Calculated properties

BaCeCl8Na2 (P2/m, monoclinic)
functional: r²SCAN+rVV10
effective mass of electrons: 17.00 m_e

RbCeMgTe3 (Cmcm)
functional: r²SCAN+rVV10
effective mass of electrons: 22.00 m_e

F6K3Tm (P21/c, monoclinic)
functional: r2SCAN meta-GGA
effective mass of electrons: 0.58 m_e

NaLi2CoH6 (P-3m1)
functional: r2SCAN meta-GGA
effective mass of electrons: 0.70 m_e

FFe2Li2O9P2 (P1, triclinic)
functional: r²SCAN+U
effective mass of electrons: 21.00 m_e

AmTi2O6 (C2/m)
functional: r2SCAN meta-GGA
effective mass of electrons: 6.40 m_e

MnO4Ta (P2/c, monoclinic)
functional: r²SCAN+U
effective mass of electrons: 1.70 m_e

C4H8AsOPS2 (P-1, triclinic)
functional: r²SCAN+rVV10
effective mass of electrons: 1.50 m_e

NaS6Sb2U (R3, rhombohedral)
functional: r²SCAN+rVV10
effective mass of electrons: 7.90 m_e

Cs2MgSn (Cmcm)
functional: r2SCAN meta-GGA
effective mass of electrons: 0.54 m_e

CoO7Sr3Ta (Fmm2, orthorhombic)
functional: r²SCAN+U
effective mass of electrons: 0.46 m_e

K4O7Ta2 (C2/m, monoclinic)
functional: r2SCAN meta-GGA
effective mass of electrons: 0.59 m_e